First-principles data

* monoclinic Y3Te4 [#12]: r2SCAN+rVV10 interband ε2 (0.5 eV) 1.3, interband ε2 (0.75 eV) 2.7, interband ε2 (1 eV) 2.5, interband ε2 (1.25 eV) 0.80, interband ε2 (1.5 eV) 0.57, interband ε2 (2 eV) 1.0
* cubic Sc4RhAl [#216]: r²SCAN interband ε2 (3 eV) 10, interband ε2 (5 eV) 6.8